Simulation summary

[RPBE//rev-vdW-DF2] reaction RuO(dmpd)* → Ru(dmpd)* + O* on Ru(0001), dmpd: 2,4-dimethylpentadienyl (remark: this method puts whole depositions too far uphill): reaction energy with each species adsorbed separately = -0.47 eV
[r2SCAN-D4//ωB97X-D3(BJ)] gas-phase dissociative ionization e⁻ + MgCl(SMe) → Mg(SMe)⁺ + Cl + 2 e⁻ (remark: not checked against measurements): thermochemical reaction threshold ΔE(0 K) = 11.84 eV